Simulation summary

Formula & Space group & Case & Method & Theoretical band-gap energy [eV] & experiment \\
\hline
Zr2AuAg & Cmmm & keeping the Zr2AuZn lattice & r2SCAN+rVV10 & 0.0 & - \\
4H-ZnS & P63mc & +2% uniaxial strain along [11-20] & HSE12 & 3.7 & unstrained ZnS (4H, P63mc): band gap = 3.85 eV \\
GaAlN2 & P4/nmm & +1.5% shear strain between [110] and [001] & DFT-HSE06 & 3.4 & - \\
SeO2 & P42/mbc & - & HISS & 5.9 & - \\